Computed values

monoclinic ordered Cd0.25Mg0.25Hg0.5S0.75Se0.25 (Pm) by r2SCAN → conduction-band effective mass 0.09 m0
trigonal RbKNaSb (P-3m1) by r2SCAN → conduction-band effective mass 0.16 m0
tetragonal Cs2RbTcO4 (I-42m) by SG4 → conduction-band effective mass 1.42 m0
rhombohedral Ag3PO3 (R3c) by WC → conduction-band effective mass 0.54 m0